{"compound": "monoclinic EuKO3Pd", "space_group": "C2/m", "system": "(100) face, film thickness 12.6 Å", "method": "DFT-PBEsol", "highest spin moment of any atom [μ_B]": 6.208}
{"compound": "orthorhombic AuPd", "space_group": "Pmma", "system": "(100) face, film thickness 9.3 Å", "method": "DFT-HSE06", "remark": "doubtful: the k-mesh, or the interpolation on it, may be too coarse", "E_vac − EF [eV]": 5.3}